Calculated properties

PBE predicts that Fe$_{5}$Ni in Cmmm, no. 65 (+1.5% biaxial strain in the (001) plane, other dimensions held) has a mean distance to the nearest neighbour of 2.495 Å, a shortest distance from Ni to its first shell of neighbours of 2.500 Å and a longest distance from Ni to its first shell of neighbours of 2.519 Å.
PBEsol gives a sheet of GaBCO (on the lattice of AlBCO) a mean distance to the nearest neighbour of 1.739 Å, a height between the outermost atoms of 2.981 Å and a mean distance from the Ga site to its 4 nearest neighbours of 1.889 Å.
PBEsol predicts that NaVO$_{2}$ in C2/m, no. 12 (+2.4% biaxial strain in the (100) plane, other dimensions held) has a mean distance to the nearest neighbour of 2.116 Å, a shortest distance from Na to its first shell of neighbours of 2.376 Å and a longest distance from Na to its first shell of neighbours of 2.385 Å.
PBEsol predicts that HfSn3O8 in Pmmm (on the lattice of HfZr3O8) has a mean distance to the nearest neighbour of 2.187 Å and a mean distance from the Sn site to its 8 nearest neighbours of 2.192 Å.
PBEsol predicts that Be2YNbSi2 in P-3m1 (+2% biaxial strain in the (0001) plane, other dimensions held) has a mean distance to the nearest neighbour of 2.405 Å, a shortest distance from Y to its first shell of neighbours of 2.944 Å and a longest distance from Y to its first shell of neighbours of 3.021 Å.
PBEsol predicts that InAl$_{3}$O$_{6}$ in Cm, no. 8 (+1.6% biaxial strain in the (001) plane, other dimensions held) has a mean distance to the nearest neighbour of 1.871 Å, a shortest distance from In to its first shell of neighbours of 2.037 Å and a longest distance from In to its first shell of neighbours of 2.077 Å.
PBE gives RbO$_{4}$Cl in F$\bar{4}$3m, no. 216 (+2.4% biaxial strain in the (001) plane, other dimensions held) a mean distance to the nearest neighbour of 1.775 Å, a shortest distance from Cl to its first shell of neighbours of 1.472 Å and a longest distance from Cl to its first shell of neighbours of 1.472 Å.
PBE gives a two-dimensional crystal of WSSe a mean distance to the nearest neighbour of 2.493 Å, a height between the outermost atoms of 3.804 Å, a lattice constant a of 3.252 Å, a lattice constant b of 5.772 Å and a mean distance from the W site to its 6 nearest neighbours of 2.517 Å.
PBE predicts that YInSc4Al2N8 in Cm (on the lattice of YInGa4Al2N8) has a mean distance to the nearest neighbour of 1.952 Å and a mean distance from the Sc site to its 4 nearest neighbours of 2.041 Å.
rev-vdW-DF2 predicts that PbVCO in P3m1, no. 156 (on the lattice of PbSnCO) has a mean distance to the nearest neighbour of 1.982 Å and a mean distance from the V site to its 4 nearest neighbours of 2.025 Å.
PBE predicts that AgInO$_{2}$ in Pmc2$_{1}$, no. 26 (on the lattice of AgBiO2) has a mean distance to the nearest neighbour of 2.275 Å and a mean distance from the In site to its 4 nearest neighbours of 2.284 Å.
PBE predicts that NbWCN in Pmm2, no. 25 (+2.25% shear strain between [001] and [010]) has a mean distance to the nearest neighbour of 2.194 Å, a shortest distance from Nb to its first shell of neighbours of 2.238 Å and a longest distance from Nb to its first shell of neighbours of 2.260 Å.
PBE+D3(BJ) predicts that SbVS$_{4}$ in P$\bar{6}$m2, no. 187 (on the lattice of SbVSe4) has a mean distance to the nearest neighbour of 2.551 Å and a mean distance from the S site to its 3 nearest neighbours of 2.551 Å.
r2SCAN+rVV10 predicts that MgSn3Zn2O6 in P4mm (on the lattice of CdSn3Zn2O6) has a mean distance to the nearest neighbour of 2.097 Å and a mean distance from the Mg site to its 4 nearest neighbours of 1.966 Å.
r2SCAN gives WNbIrPt in Pmm2, no. 25 (on the lattice of WMoIrPt) a mean distance to the nearest neighbour of 2.724 Å and a mean distance from the Nb site to its 12 nearest neighbours of 2.771 Å.
PBE predicts that SnSiO4 in Cmmm (+3% biaxial strain in the (010) plane, other dimensions held) has a mean distance to the nearest neighbour of 1.908 Å, a shortest distance from Si to its first shell of neighbours of 1.843 Å and a longest distance from Si to its first shell of neighbours of 1.916 Å.